Calculated properties

tetragonal GeSc2Te4 [I-4m2] by GGA-PBE -> atomic volume 29.4 Å^3/atom
trigonal ordered Mg0.5Zn0.5O [P3m1], +2% biaxial strain in the (0001) plane by DFT-LDA (remark: doubtful) -> reciprocal of the direction-averaged inverse hole effective mass 0.710 m₀